Computed values

β-InSe [P6_3/mmc] by DFT-LDA => V/N 28.4 Å³ per atom
Hf2Nb [P-3m1], at 4 GPa by GGA-PBE => V/N 20.6 Å³ per atom
monoclinic ordered KSn0.5Ge0.5Cl3 [Pm] by DFT-LDA => V/N 26.6 Å³ per atom
monoclinic FeKSe2 [C2/c] by GGA-PBE (remark: not the ground state) => V/N 27.7 Å³ per atom